Simulation summary

bare (111)-oriented copper surface, Cl atom (bonded to 3 Cu of the surface; one of 2 alike) of reacted SOCl2 (split into OS (on Cu) and 2 × Cl (on Cu)), surface coverage 1.14 nm⁻² by r²SCAN+rVV10 (remark: other products may be lower) → shortest bond length Cl-Cu (to the surface) 2.34 Å, longest bond length Cl-Cu (to the surface) 2.37 Å, height above the adsorbate-free surface's top heavy atom 1.9 Å